DFT results

compound, space group, theory, result
SrSnN2, "I-42d, #122", DFT-r2SCAN, total magnetic moment per atom 0.0 μ_B/atom
AsCl5, Pmmn, DFT-HSE06, calculated direct gap E_g^dir 2.74 eV
LaLuBiO2, "Imma, #74", "r²SCAN+rVV10, from the Fermi surface", average unscreened plasma frequency 1.19 eV
ZrAsSe, "P4/nmm, #129", DFT-r2SCAN, cell volume per atom 20 Å^3/atom